Simulation summary

Mo3Se4Te4Ti [P3m1], bismuth at the selenium position (Bi_{Se}) (site 2 of 4), 1 in 12 by r2SCAN meta-GGA (remark: doubtful: it includes the strain energy of another functional's geometry) => substitutional energy 1.83 eV
BaTiO3 [C2221], Ca substituting for Ba (site 1 of 2), 1 in 6 by DFT (PBEsol) => substitutional energy 0.58 eV
Ag2AsCuS4 [I-4], gold at the silver position (Au_{Ag}) (site 1 of 2), 1 in 8 by BEEF-vdW (remark: doubtful: it includes the strain energy of another functional's geometry) => substitutional energy 0.62 eV
Ga2Al3 [R-3m], Zn substituting for Al (next to 6 Al and 6 Ga), 1 in 21 by r²SCAN+SOC (remark: doubtful: it includes the strain energy of another functional's geometry) => substitutional energy 0.11 eV
AuC2CuV4 [P-6m2], platinum at the copper position (Pt_{Cu}), 1 in 4 by PET-OMat-S (machine-learned potential) => substitutional energy -1.33 eV
ordered SnSi1.5Ge1.5C [C2], iron at the tin position (Fe_{Sn}), 1 in 6 by r²SCAN+rVV10 => substitutional energy 0.69 eV
Sc2C [P-3m1], Sb substituting for Sc, 1 in 18 by rSCAN (remark: doubtful: it includes the strain energy of another functional's geometry) => substitutional energy 1.75 eV
Cu3SbSe4 [I-42m], Hf substituting for Sb, 1 in 4 by DFT-LDA (remark: doubtful: it includes the strain energy of another functional's geometry) => substitutional energy -2.36 eV